Computed values

CuRu3 (Pm-3m), (1 1 1) surface, film thickness 4.3 Å / vdW-DF-cx (remark: doubtful: it includes the strain energy of another functional's geometry) / surface formation energy: 2.33 J/m²